Computed values

PBEsol on HSE06 geometries run on sapphire (Al2O3), silver substituting for aluminum (Ag_Al), charge -1, spin 1/2, about C1 symmetry, nucleus: Ag with 6 O at 2.02 to 2.31 Å, part of the defect and with the most spin (remark: transition-metal guests' couplings missed their lab check; the orbital term is left out, and may be large) finished: isotropic hyperfine coupling constant of ¹⁰⁷Ag = 49.9 MHz, b(¹⁰⁷Ag) (A∥ = a + 2b) = -31.1 MHz